Crystal & System & Functional & Remark & Distance from the attacked Ge to the leaving O [Å] & Distance from the attacked Ge to the molecule's Cl [Å] & Distance from the molecule's Cl to the transferred H [Å] & Distance from the leaving O to the transferred H [Å] \\
\hline
GeO$_2$ with an amorphous structure & reaction Ge-O + HCl → Ge-Cl + H-O of one molecule with one Ge-O bond, initial state with the molecule next to one representative site: d(Ge–O) = 1.75 Å, ∠Ge–O–Ge = 126°, attacked Ge neighbors 4 O, leaving O neighbors 2 Ge & r2SCAN+rVV10 & a learned potential made the glass & 1.75 & 4.06 & 1.30 & 3.05 \\